First-principles data

rev-vdW-DF2//r2SCAN+rVV10 gives bare Nb(110) following bromine adsorption, 3.3 × 10¹⁴ cm⁻² Br added (0.92 nm² cell) (remark: r2SCAN+rVV10 missed its lab check on level shifts) a work function of 4.35 eV and a change in work function from the unmodified surface of -0.37 eV.
rev-vdW-DF2 gives the O-transfer step from adsorbed CCO to the Ir(100) surface, CCO* → C2* + O* a C-O distance in the transition state (breaking bond) of 1.86 Å, a magnitude of the transition state's imaginary frequency (rigid slab) of 482 cm-1, a net Bader charge on the adsorbate in the transition state of -1.10 e and a zero-point correction to the forward barrier of -0.09 eV.
DFT-PBEsol predicts that the gold impurity atom on the (111) facet of Cu [Fm3̄m, cubic] (unreconstructed, with the B step (close-packed, with a triangular microfacet), on the vicinal (332) surface with terraces 11.7 Å wide, one Au per 7.6 Å of step, with Au in place of a top-layer Cu atom in the terrace's middle) (remark: converged only to about 0.04 eV) has a change in the work function from the clean surface's of 0.07 eV.
CCSD(T)//ωB97X-D3(BJ) gives the gas-phase dissociative ionization e⁻ + GaF3(SMe2) → GaF3⁺ + Me2S + 2 e⁻ (remark: not checked against measurements) a thermochemical threshold energy at 0 K of 15.51 eV.
DFT (r2SCAN) predicts that Ti-site Ga complexed with Ti-site Ga in rutile O₂Ti (charge -2, atom: Ga with 6 O at 1.95 to 1.99 Å, part of the defect) has a Bader charge of Ga (ground state) of 2.02 e.
LAK on r2SCAN geometries predicts that Si₃Ge (space group P-4m2) in which Mg replaces 2.08% of the Si atoms (7.5×10²⁰ cm⁻³) (ordered alloy, periodic array of neutral dopants, site beside 2 Si and 2 Ge, at the undoped r2SCAN lattice, site symmetry mm2, no spin-orbit coupling) (remark: not checked against measurements; its carriers are neither clearly free nor bound; the valence band edge is ill-defined) has a computed mean energy of the minority-spin impurity band in the gap (above the valence band edge) of 0.21 eV, a computed bottom of the minority-spin impurity band in the gap (above the valence band edge) of 0.03 eV, a computed top of the minority-spin impurity band in the gap (above the valence band edge) of 0.51 eV, a filling of the minority-spin impurity band in the gap of 15 %, a share on Mg of the minority-spin impurity band in the gap of 5 % and a share on Mg's neighbors of the minority-spin impurity band in the gap of 37 %.
r2SCAN ΔSCF on HSE06 geometries gives an O atom (bonded to 1 H at 0.97 Å and 2 In at 2.09 to 2.18 Å; bonded to the added H; 2.7 Å into the amorphous In2O3 from the interface) at interstitial H (charge +1; 2.1 Å into the amorphous In2O3 from the interface) in a stack of a-HfO₂ on a-In₂O₃ (remark: atoms' shifts narrowly missed their lab check; one small model of the interface) a core-level O 1s binding-energy shift (relative to the same atom without the defect) of 1.83 eV.
rev-vdW-DF2 gives the atomic F adsorbate on the Si-terminated IrSi (011) facet (axes b < a < c, the most weakly bound atom of an adsorbed layer of 5.1 F atoms/nm² (4 per cell), with the others left on the surface, most stable site) a largest displacement of a host atom (in the cell, from all its F atoms together) of 0.21 Å and a strain energy of the host lattice (in the cell, from all its F atoms together) of 0.72 eV.
ωB97X-D3(BJ) gives the gas-phase ligand exchange PtH2F4 + BH3 → PtH3F3 + BH2F a B-F distance (new bond in the second product) of 1.32 Å, a B-F Mayer bond order (new bond in the second product) of 1.21 and a Hirshfeld charge on the B in the second product of 0.26 e.
HSE06 on r2SCAN geometries predicts that Sb_As at the Ga core of the 30° Shockley partial dislocation in AsGa [F4̄3m, cubic] (Burgers vector 1/6⟨112⟩, line along ⟨110⟩, glide plane (111), core structure: glide set, with its core atoms paired along the line, one defect per 16.0 Å of line) (remark: the same calculation in r2SCAN missed its lab check in Si) has a binding energy to the dislocation (positive if they attract, Fermi level 0.42 eV above the valence band) of 0.24 eV and a binding energy to the dislocation (positive if they attract, Fermi level 1.27 eV above the valence band) of 0.24 eV.
CCSD(T)//ωB97X-D3(BJ) predicts that the electron-induced loss of a singly charged hydrogen cation from gas-phase C₂F₅CH₂OH leaving neutral CF₃CF₂CH₂O and 2 free electrons (parent molecule: 2,2,3,3,3-pentafluoro-1-propanol) has a thermochemical threshold energy at 0 K of 18.16 eV.
LAK on r2SCAN geometries gives an O atom (bonded to 1 In and 3 Zn at 1.90 to 2.24 Å) in amorphous oxide of In and Zn in the atomic ratio 1:2 (defect-free, quenched sample 7) (remark: such values missed their lab check; a learned potential made the glass) a quadrupole coupling C_Q of ¹⁷O of 3.45 MHz.
DFT-PBEsol gives the band of the Hf-Cl stretch of Cl bonded to Hf (one mode per cell) at the reacting site after the step O-H* + O-HfCl3* → (O)2HfCl2* + HCl (earlier: HfCl4 binds at O-H and loses Cl as HCl; one surface proton had also moved) on hydroxylated m-HfO₂(001) with 7.6 bridging OH/nm² (1.1 nm² cell) (remark: not checked against measurements; the product may have lower forms; less sure, as it couples to atoms that were held) an infrared intensity (per cell, field normal to the surface) of 14 km/mol.
PBE0-D3(BJ)//ωB97X-D3(BJ) gives the pre-reaction complex of the gas-phase protolysis BBr₃ + (CH₃)₂NNH₂ → BBr₂NHN(CH₃)₂ + HBr (singlet) (remark: not checked against measurements) an enthalpy at 298 K relative to the separated reactants of -143.3 kJ/mol.
hybrid DFT (HSE06) predicts that Ga-site Fe complexed with an interstitial Be atom in GaN (charge +2, spin 5/2, about Cs symmetry) has a net spin on all the Be atoms of 0.02 electrons, a net spin on all the Fe atoms of 4.14 electrons, a net spin on all the Ga atoms of 0.10 electrons and a net spin on all the N atoms of 0.74 electrons.
PBEsol on HSE06 geometries predicts that Mg-site Mn in MgO (charge +1, spin 2, about D4h symmetry, nucleus: Mg with 6 O at 2.07 to 2.11 Å, 4.24 Å from the atom with the most spin, mean of 2 alike) (remark: the isotropic part lacks core polarization) has an isotropic ²⁵Mg hyperfine coupling a of -0.88 MHz and an axial ²⁵Mg hyperfine coupling b (A∥ = a + 2b) of -0.12 MHz.
DFT (r2SCAN) gives polar o-Hf₀.₅Zr₀.₅O₂ with 6.25% of the cations replaced by Mg and 3.12% of the O sites left vacant as compensation (clamped to the polar phase's (001) plane at +2% biaxial strain, in its own lowest orientation, one quasi-random Hf15Zr15Mg2O62 cell) (remark: not checked against measurements) an energy relative to the polar Pca21 film of -14.4 meV per formula unit.
r2SCAN+rVV10//rev-vdW-DF2 predicts that the reaction ZrI4(g) + 7/4 [AlI3]2(g) + 13/2 H2(g) → ZrAl3(s) + 1/2 AlI3(g) + 13 HI(g) (remark: this method missed its lab check, putting depositions too far uphill) has an electronic reaction energy of 13.83 eV, a reaction free energy with each gas at 1 bar (200 °C) of 10.40 eV, a reaction free energy with each gas at 1 bar (300 °C) of 9.78 eV and a reaction free energy with each gas at 1 bar (400 °C) of 9.17 eV.
r2SCAN+rVV10 predicts that zinc blende GaN with Mg on 12.5% of the cation sites and Ge on 12.5% of the cation sites (stress-free, one quasi-random Ga36Mg6Ge6N48 cell) has a mean Bader charge of Ga of 1.65 e, a mean Bader charge of Ge of 2.05 e, a mean Bader charge of Mg of 1.69 e and a mean Bader charge of N of -1.70 e.
r2SCAN ΔSCF on r2SCAN+rVV10 geometries gives a C atom (in C5H5Mn; bonded to H, 2 C and Mn; one of 5 alike) of the adsorbed product of the step Si-H* + MnCp2 → Si-Mn(C5H5)* + CpH on Si(100)-(2×1):H with H–Si–Si–H dimers (coverage 0.85 per nm²) (remark: not checked against measurements; the product may have lower forms) a core-level C 1s binding-energy shift (relative to C bonded to 4 H in gaseous CH4) of -1.16 eV, an initial-state part of the C 1s shift (relative to C bonded to 4 H in gaseous CH4) of 1.63 eV and a final-state (screening) part of the C 1s shift (relative to C bonded to 4 H in gaseous CH4) of -2.79 eV.
r2SCAN on HSE06 geometries predicts that N-site C complexed with Al-site Sc in AlN (charge 0, spin 1/2, about C3v symmetry, nucleus: Al with 4 N at 1.90 to 1.91 Å, 2.84 Å from the atom with the most spin) has a quadrupole coupling eQVzz/h of ²⁷Al of 2.75 MHz and a net spin on the atom (in its Voronoi cell) of 0.001 electrons.
DD-PBE0 on HSE06 geometries gives Sn-site Sc in cassiterite (O₂Sn) (charge +1, spin 1, about C2v symmetry, nucleus: Sn with 6 O at 2.04 to 2.09 Å, 4.81 Å from the atom with the most spin, mean of 4 alike) a net spin on the atom (in its Voronoi cell) of 0.000 electrons.
DFT (r2SCAN) gives V-doped 4H-SiC (P6₃mc, 1.3×10²¹ cm⁻³, 2.78% of Si sites substituted) (periodic array of neutral dopants, site beside 4 C (quasi-cubic), at the undoped r2SCAN lattice, site symmetry m, no spin-orbit coupling) (remark: not checked against measurements; another form is close in energy, and other methods may prefer it) a magnetic moment per dopant of 1 μB, a magnetic moment on V of 0.97 μB and a magnetic moment on V's neighbors of -0.08 μB.
r2SCAN+rVV10 gives a free-standing (001) film of 6 cation layers cut from monoclinic (P21/c) ZrO2 (2×1 cell, bare, doped with 2 Sm for Zr and 1 O vacancy per 54 Å² cell, dopants in the middle layers) (remark: not checked against measurements; the doped film is only metastable; includes a rearrangement of a face) a solution energy (taking up bixbyite Sm2O3 and giving off monoclinic ZrO2) of 0.276 eV per Sm and a magnitude of the change on doping in the vacuum-level step of 0.58 eV.